Simulation summary

When TlAgTe2 (space group P4/nmm) is calculated with r²SCAN+rVV10, the shear modulus is 11 GPa and the tensile modulus is 30 GPa.